When KYTi2O6 (P4/mmm) is calculated with MACE-MPA-0 (machine-learned potential), the lowest zone-center optical phonon frequency (negative if imaginary) is -130.1 cm-1.

When LaAgZnAs₂ (P3m1) (+3.6% shear strain between [1-100] and [0001]) is calculated with MACE-MPA-0 (machine-learned potential), the lowest zone-center optical phonon frequency (negative if imaginary) is 59.19 cm-1.

When Pb₃S₂Se (P-3m1) is calculated with PBEsol, the lowest zone-center optical phonon frequency (negative if imaginary) is 46.40 cm-1.

When In₂AlP₂Sb (Imm2) is calculated with PET-OMat-S (machine-learned potential), the lowest zone-center optical phonon frequency (negative if imaginary) is 53.19 cm-1.

We ran PBEsol on NiPd (P-3m1) and found that its lowest zone-center optical phonon frequency (negative if imaginary) is 68.73 cm-1.

When WMnFe₄ (P6₃mc) is calculated with SevenNet-0 (machine-learned potential), the lowest zone-center optical phonon frequency (negative if imaginary) is 72.90 cm-1.

We ran SevenNet-0 (machine-learned potential) on Li₂BiNbO₆ (Amm2) and found that its lowest zone-center optical phonon frequency (negative if imaginary) is -66.04 cm-1.

We ran LDA on SnSi₃ (P3m1) (+0.8% uniaxial strain along [11-20]) and found that its lowest zone-center optical phonon frequency (negative if imaginary) is 64.36 cm-1.

We ran PBE on InAl₂P₃ (P3m1) (+2% uniaxial strain along [1-100], other dimensions held) and found that its lowest zone-center optical phonon frequency (negative if imaginary) is 65.51 cm-1, its one-third of the trace of the high-frequency dielectric tensor is 9.038 and its direction-averaged n(0) is 3.006.

In experiments on unstrained SrTiO3 (perovskite, Pm-3m), the electronic permittivity is 5.2. We ran PBE on cubic SrTiO₃ (+1.6% biaxial strain in the (001) plane) and found that its lowest zone-center optical phonon frequency (negative if imaginary) is -207.9 cm-1 and its one-third of the trace of the high-frequency dielectric tensor is 6.386.

When ZrAl (P4/mmm) is calculated with r²SCAN, the lowest zone-center optical phonon frequency (negative if imaginary) is 243.2 cm-1.

When CdZnSe2 (P3m1) is calculated with PBEsol, the lowest zone-center optical phonon frequency (negative if imaginary) is 39.93 cm-1.